compound  symmetry  method  largest principal effective mass of holes [m_e]  energy separation between the highest and second-highest valence bands at the VBM k-point [eV]  minimum energy separation to the next conduction band for states near the CBM [eV]  smallest energy separation to the next band among states near the valence band maximum [eV]
double perovskite Ba2YBiO6  Fm-3m  r2SCAN  2.20  0.00  2.33  0.00